Calculated properties

Within r2SCAN+rVV10 with HSE06 band edges, the PtAs2 (100)/LiF (100) heterojunction is found to have a VBO (PtAs2 − LiF) of 4.01 eV.
P-62m SrAs(10-10) on I-42d CuGaTe2(110) was studied in r2SCAN+rVV10 with HSE06 band edges, where its VBO (SrAs − CuGaTe2) equals -0.139 eV and its CBO (SrAs − CuGaTe2) equals -0.767 eV.
Within r2SCAN, the a-Sc0.7Nb0.3O1.8/4H-SiC insulator-semiconductor interface (remark: a learned potential made the glass) is found to have a gate dielectric density of 3.78 g/cm3 and an ion-clamped dielectric constant of the insulator of 3.98.
Pnma SrRuO3(100) on P63/m Si3N4(10-10) was studied in r2SCAN+rVV10, where its minimum atom–atom distance between film and substrate equals 1.42 Å and its interface dipole potential step ΔV equals -1.18 eV.